DFT results

crystal  space group  theory  remark  E<sub>form</sub> [eV per atom]
BaBi<sub>2</sub>Sc<sub>2</sub>O<sub>7</sub>  #155  optB88-vdW  doubtful: it includes the strain energy of another functional's geometry  -2.52
Ga<sub>5</sub>Al<sub>2</sub>Sb<sub>7</sub>  #119  LAK  doubtful: it includes the strain energy of another functional's geometry  -0.26